DFT-HSE06 run on GaN, complex formed by Al at the Ga position and Fe at the Ga position (Al_Ga–Fe_Ga), charge 0, spin 5/2, about C1 symmetry, nucleus: Ga with 4 N at 1.94 to 1.95 Å, 3.2 Å from the atom with the most spin, mean of 2 alike (remark: the sign means little, as η is near 1) finished: nuclear quadrupole coupling constant (NQCC) of gallium-69 = 1.73 MHz, asymmetry parameter η = 1